| Formula | Space group | Case | Theory | Remark | Smallest-magnitude principal value of the ¹⁷O hyperfine tensor [MHz] | Intermediate-magnitude principal value of the ¹⁷O hyperfine tensor [MHz] | Largest-magnitude principal value of the ¹⁷O hyperfine tensor [MHz] | Core-polarisation term of the isotropic ¹⁷O HFCC [MHz] |
|---|---|---|---|---|---|---|---|---|
| o-HfO2 | Pca21, No. 29 | substitutional Y impurity at the Hf site paired with a substitutional F impurity at the O site, charge +1, spin 1/2, on the O site with 3 Hf at a mean 2.10 Å, about C1 symmetry, nucleus: O with 2 Hf at 2.12 to 2.17 Å, 1 Y at 2.36 Å and 1 O at 2.39 Å, with the most spin | DFT-HSE06 | the electron may be partly the host's own | 53.9 | 55.2 | -260 | 89.6 |
| monoclinic O2Zr | P21/c, No. 14 | substitutional Cr impurity at the Zr site, charge -2, spin 2, about C1 symmetry, nucleus: O with 1 Cr at 2.00 Å and 2 Zr at 2.00 to 2.10 Å, 2.0 Å from the atom with the most spin | DFT-HSE06 | - | 2.64 | 2.89 | 3.52 | -0.23 |